interstitial H in amorphous In-Si-Zn oxide (In:Si:Zn = 3:1:2), 145-atom sample no. 3
functional: HISS + transition-state theory with r²SCAN prefactors
remark: a learned potential made the glass; the activation energy is too high, to judge by measurements on In-Ga-Zn oxides
Ea of defect diffusion in charge state +1, 100–400 °C: 1.14 eV
log₁₀(D₀ / cm² s⁻¹) for charge state +1, 100–400 °C: -2.0

interstitial H in non-crystalline In-W oxide of metal ratio In:W = 5:1, model 4 (165 atoms/cell)
functional: DD-PBE0 + transition-state theory with r²SCAN prefactors
remark: a learned potential made the glass; the activation energy is too high, to judge by measurements on In-Ga-Zn oxides
Ea of defect diffusion in charge state +1, 100–400 °C: 1.31 eV
log₁₀(D₀ / cm² s⁻¹) for charge state +1, 100–400 °C: -1.6